{"formula": "CuAu-ordered GaAlAs2", "sg": "P-4m2, no. 115", "case": "Gd_{Al}, alloy with ordered site occupancies", "xc": "DD-RSH-CAM", "Gd–As nearest-neighbour bond length for charge 0 [Å]": 2.73, "Gd off-site displacement, q = 0 [Å]": 0.04}